{"compound": "HgI (mercurous iodide)", "space_group": "No. 139", "system": "(001)-plane biaxial strain: -1%", "method": "HSE06+D3", "out-of-plane strain ε⊥ for the (001) orientation [%]": 0.154}
{"compound": "Sc4CoCu3", "space_group": "No. 123", "system": "(001)-plane biaxial strain: -3.6%", "method": "DFT (PBEsol)", "out-of-plane strain ε⊥ for the (001) orientation [%]": 4.473}
{"compound": "La6Sn3O2", "space_group": "No. 139", "system": "(001)-plane biaxial strain: +1.6%", "method": "r2SCAN meta-GGA", "out-of-plane strain ε⊥ for the (001) orientation [%]": -1.020}
{"compound": "PbSnO3 (lead metastannate)", "space_group": "No. 140", "system": "(001)-plane biaxial strain: -1.5%", "method": "HSE06 hybrid DFT", "out-of-plane strain ε⊥ for the (001) orientation [%]": 1.328}
{"compound": "Nb4VRh5", "space_group": "No. 123", "system": "(001)-plane biaxial strain: +1.5%", "method": "r2SCAN meta-GGA", "out-of-plane strain ε⊥ for the (001) orientation [%]": -1.347}
{"compound": "BaVMnP2", "space_group": "I-4m2", "system": "-2.25% biaxial strain in the (001) plane", "method": "DFT (PBEsol)", "out-of-plane strain ε⊥ for the (001) orientation [%]": 2.240}
{"compound": "chalcopyrite AgAlSe2", "space_group": "I-42d", "system": "+1% biaxial strain in the (001) plane", "method": "HSE06 hybrid DFT", "out-of-plane strain ε⊥ for the (001) orientation [%]": -1.430}
{"compound": "CdZnGeSe4", "space_group": "No. 82", "system": "(001)-plane biaxial strain: -1.5%", "method": "HSE06 hybrid DFT", "out-of-plane strain ε⊥ for the (001) orientation [%]": 1.537}
{"compound": "Y2RePt3Si4", "space_group": "No. 115", "system": "(001)-plane biaxial strain: +4.5%", "method": "r2SCAN meta-GGA", "out-of-plane strain ε⊥ for the (001) orientation [%]": -4.073}
{"compound": "Ge7Si", "space_group": "No. 115", "system": "(001)-plane biaxial strain: -2.4%", "method": "r2SCAN meta-GGA", "out-of-plane strain ε⊥ for the (001) orientation [%]": 1.748}
{"compound": "Pb3MgS4", "space_group": "P4/mmm", "system": "+3% biaxial strain in the (001) plane", "method": "HSE06 hybrid DFT", "out-of-plane strain ε⊥ for the (001) orientation [%]": -0.946}
{"compound": "Sc2HfZr3Zn6", "space_group": "No. 107", "system": "(001)-plane biaxial strain: -1%", "method": "r2SCAN meta-GGA", "out-of-plane strain ε⊥ for the (001) orientation [%]": 1.525}